Simulation summary

crystal	space group	system	method	remark	net spin moment [μB/atom]	experiment
perovskite gadolinium scandium oxide	-	-	PBEsol	-	1.4	-
B2 iron monoaluminide	-	-	optB86b-vdW	-	0.4	-
Fe2CoNi	#51	-	r²SCAN	-	2.0	-
Co3Se4	C2/m	(001) surface, 15.8 Å film	PBEsol	-	0.1	-
CoNi3	#194	-	PBEsol	-	0.9	Co0.25Ni0.75 (alloy, fcc, Fm-3m): saturation moment per atom 0.876 μB (298 K)
CoPtCu	#156	(11-20) surface plane, t_film = 6.6 Å	PBE	-	0.7	-
TiVO4	#26	-	HSE06	-	0.2	-
vanadium(IV) selenide	#164	isolated sheet, layer count 1	LDA	not the ground state; doubtful	0.0	-
CoAg	P-6m2	(11-20) surface, 9.2 Å film	LDA	-	0.8	-
MnCuCdAl	P4mm	(110) surface, 8.0 Å film	WC	-	0.7	-
RhCo2	#71	(010) surface plane, t_film = 3.6 Å	LDA	-	1.5	-
CsTiI3	#221	-	RPBE	-	0.4	-
VTaTe4	#10	-	LDA	-	0.2	-
CuO	-	(101) film, about 8 Å thick, with S for the outermost O	PBE	-	0.0	-
Zr3HfCr2N6	#189	-	PBE	-	0.2	-
Ru2CoNiAl2	#10	-	PBE	-	0.2	-
Al6Co2Ni	#162	-	AM05	-	0.1	-
Fe2PdCo3Ni3	#157	-	LDA	-	1.4	-
CoNiB	#46	(010) surface plane, t_film = 7.4 Å	PBEsol	-	0.2	-
Ru9Hg3BC2	P-3m1	-	PBEsol	-	0.1	-
CoPd	#166	(11-20) surface plane, t_film = 6.6 Å	PBEsol	-	1.1	-
Fe6AlAsN2	#121	-	r²SCAN	-	1.2	-
TiAu2	-	(001) film, about 13 Å thick	LDA (VWN)	doubtful	0.0	-
CoC2N2S2	#12	isolated sheet, 3L	LDA	-	0.1	-